formula	space group	system	theory	result
Ca2PtO4 (calcium platinum oxide)	Cmmm	at a pressure of 3 GPa	vdW-DF2	mean electron effective mass 1.16 electron masses
F6KSb	Fm-3m	uniaxial [001] strain of +1.5%	PET-MAD-S 1.6+D3(BJ) (machine-learned potential)	volume 22.9 Å³ per atom